[BEEF-vdW] Fe2Pt5Ni3 (C2/m): total magnetic moment per atom = 1.0 μ_B/atom